crystal; symmetry; case; method; remark; result; measured
PbZrO3; P4mm; -; HSE06@PBE; -; calculated Eg 3.21 eV; -
Hf8N5; P-4m2; +3.6% uniaxial strain along [001]; r²SCAN; -; average volume per atom 14.4 Å³ per atom; -
HfSi5Ge6; C2; -; GGA-PBEsol; without LO-TO splitting; ω_max(Γ) 387 cm-1; -
CdSnSeTe; P3m1; -; GGA-PBE; -; density of states within about 0.2 eV of the Fermi energy 0.059 states/eV per atom; -
51R-SiC; -; +1.5% biaxial strain in the (0001) plane; GFN1-xTB (tight binding); -; calculated Eg 2.23 eV; unstrained SiC (4H, P63mc): band gap = 3.2 eV (indirect)
Ga2AlP3; P3m1; +2% biaxial strain in the (0001) plane; GFN1-xTB (tight binding); -; "strain energy per atom 7.851 meV per atom; half-trace of the in-plane stress tensor (compression negative) 2.801 GPa"; -
Co3NiSi8; C2/m; +3% biaxial strain in the (100) plane, other dimensions held; GGA-PBE; -; "density of states within about 0.4 eV of the Fermi energy 0.325 states/eV per atom; strain energy per atom 27.34 meV per atom; half-trace of the in-plane stress tensor (compression negative) 10.24 GPa"; -
CaZrRh2In10; Pmmm; -; GGA-PBEsol; doubtful: it includes the strain energy of another functional's geometry; ΔEf -0.36 eV atom⁻¹; -
stishovite (SiO2); -; -; r²SCAN; -; ΔEf -2.88 eV atom⁻¹; formation enthalpy = -3.0207 eV/atom (stishovite, 298 K)
HfVO4; I4_1md; -; MACE-MPA-0 (machine-learned potential); -; bulk elastic modulus 198 GPa; -
KInSn2O6; P4/mmm; at 5 GPa; PET-MAD-S 1.6 (machine-learned potential); -; average volume per atom 12.6 Å³ per atom; -
AlGa2As3; I-4m2; on the lattice of AlGa2P3; WC; -; calculated Eg 1.10 eV; -
TiSiO4; C2; -; SevenNet-0 (machine-learned potential); without LO-TO splitting; ω_max(Γ) 1180 cm-1; -
LiCr3O8; Pnnm; -; r²SCAN+rVV10; not the ground state; magnetic moment per atom 0.25 Bohr magnetons per atom; -
ordered In0.5Al0.5P0.5As0.5; R3m; -1.5% biaxial strain in the (0001) plane; GGA-PBEsol; -; lowest zone-centre optic mode frequency (negative when imaginary) 64.19 cm-1; -
LiAuBr2; R-3m; -; GGA-PBEsol; -; average volume per atom 21.8 Å³ per atom; -
RuNi2Cd; Fm-3m; -; vdW-DF; -; average volume per atom 14.4 Å³ per atom; -
SnSi5C3Ge3; Pm; -; r²SCAN; -; density of states within about 0.4 eV of the Fermi energy 0.206 states/eV per atom; -
WSeTe; P63mc; -2.25% biaxial strain in the (0001) plane, other dimensions held; SevenNet-0+D3(BJ) (machine-learned potential); -; "strain energy per atom 14.11 meV per atom; half-trace of the in-plane stress tensor (compression negative) -4.715 GPa"; -
ordered GaTe0.5Se0.5; P-6m2; -; LDA; without LO-TO splitting; ω_max(Γ) 299 cm-1; -
CoNi3Si8; Pmmm; +3.6% uniaxial strain along [001]; GGA-PBEsol; -; "lattice parameter along the a axis 3.787 Å; lattice constant b 5.242 Å; unit-cell parameter c 7.857 Å; mass per unit volume 4.895 g/cm^3; average distance from each atom to its closest neighbor 2.315 Å; minimum first-shell coordination distance d_min of Ni 2.312 Å"; -
TaNbAl10; P312; +1.5% biaxial strain in the (0001) plane; GGA-PBE; -; strain component in the direction normal to (0001) -1.226 %; -
SbB5N6; P-6m2; -; PBE+D3(BJ); -; average volume per atom 11.8 Å³ per atom; -
Ca2C; R-3m; on the lattice of Ca2N; PBE+D3(BJ); -; "average distance from each atom to its closest neighbor 2.464 Å; average distance from the C site to its 6 nearest neighbors 2.464 Å"; -